First-principles data

Formula & System & Method & Remark & Orders of magnitude by which uptake on W(110) is faster than on SiO2 at 250 °C & Orders of magnitude by which uptake on W(110) is faster than on SiO2 at 400 °C & Orders of magnitude by which uptake on W(110) is faster than on SiO2 at 550 °C \\
\hline
bare W(110) vs. a-SiO2 (4.1 OH/nm²) & initial uptake of MoOCl4 with no inhibitor, precursor at 10 Pa & transition-state theory on optB88-vdW//r²SCAN+rVV10 (no better than guessing on published processes) & r2SCAN+rVV10 missed its lab check on sticking probabilities; first steps on ideal surfaces, not a film's selectivity; one patch of a glass that a learned potential made; the slab has a lower form; this approach missed its lab check on selectivity; uptake on W(110) may be too high & 1.1 & 1.9 & 2.4 \\